the gas-phase dissociative electron attachment e⁻ + GaCl3(NH3) → GaCl2(NH3) + Cl⁻ was studied in PBE0-D3(BJ)//ωB97X-D3(BJ) (remark: not checked against measurements), where its thermodynamic threshold energy at 0 K equals 0.90 eV.